lanthanum copper gallium selenide (La2CuGaSe5) (No. 36), H_i center, growth conditions most conducive to defect formation by r2SCAN+rVV10 with HSE06 band edges => defect formation energy E^f for a mid-gap Fermi level 1.36 eV
C40H26K2O8(100) surface (No. 15), a half layer of KH termination above O by r2SCAN+rVV10 => energy of occupied surface states above the valence band maximum 0.17 eV, bulk CBM minus lowest unoccupied surface-state energy 0.15 eV, direction-averaged surface stress (tensile positive) -0.4 N/m
intermetallic PrPdZn (No. 189), dilute Ca dopant by DFT-r2SCAN (remark: it replaces Pr) => enthalpy of dissolution per solute atom at saturation 0.16 eV, misfit volume ΔV -3.2 Å³ per solute atom
intermetallic EuPdCd (No. 62), pair of Cd_Pd and Pd_Cd antisite defects, charge: 0 by DFT-r2SCAN => E_f (close antisite pair) 0.97 eV
CaAlO(BO3) (Ccc2), Li on Ca's site, in the growth that favours it most by r2SCAN with HSE06 band edges (remark: further charges may be stable) => defect formation energy E^f for a mid-gap Fermi level 1.17 eV
iron boride (Fe5B3) (No. 140), (110) surface, a half layer of B termination above Fe4B2 by DFT-r2SCAN => work function 4.80 eV
MnCo3Al2 (P-3m1), (10-11) surface, ending in half a plane of Co over Mn2Al by DFT-r2SCAN => work function 4.17 eV
aluminum nitride (AlN), Y_Al–O_N center by DFT-r2SCAN => E(+1/−1) - E_VBM 4.49 eV
yttrium bismuth oxide (Y3BiO3) (No. 12), (100) surface, O termination above YBi, from the bulk band edges by DFT-HSE06 => E_vac − E_VBM 2.68 eV
CoF2 (P42/mnm), (110) surface, ending in F over Co2F2 by r2SCAN+U => outward relaxation of surface F atoms relative to the slab center -0.04 Å
Ga0.1Sc0.9TaO4 (No. 13), randomly mixed alloy by DFT-r2SCAN => E_f -3.40 eV atom⁻¹
PbFCl-type PrOCl(001) surface (No. 129), Cl termination above Pr by DFT-r2SCAN (remark: 4f levels left out) => calculated electronic band gap of the surface 5.11 eV